First-principles data

amorphous InGaZnO4 with 6.9 OH per nm², surface Ga atom (bonded to 4 O, and to O of the adsorbate; 2.3 Å below the adsorbate-free surface's top heavy atom) beside intact adsorbed MeOH, coverage 0.86 per nm² by PBEsol ΔSCF on r2SCAN+rVV10 geometries (remark: its lab check passed, but had no case like this; one small patch, and a learned potential made the glass; the surface is metastable, as it has a lower form; its calibration, in a metal, may not carry over; at best metastable, as a reacted form is lower) → Ga 2p3/2 binding energy (referenced to the vacuum level of the adsorbate-free surface, calibrated to one measured line) 1122.03 eV